{"compound": "In₂Ag₂MgSr", "space_group": "P3̄m1, trigonal", "method": "MS1", "density of states within about 0.2 eV of the Fermi level [states/eV per atom]": 0.393}
{"compound": "Ni₂Co₂Fe₃Mn", "space_group": "Amm2, orthorhombic", "system": "15 GPa", "method": "DFT (PBEsol)", "density of states within about 0.2 eV of the Fermi level [states/eV per atom]": 1.147, "spin polarisation near the Fermi level [%]": 20.22, "largest spin moment on one atom [μB]": 2.097}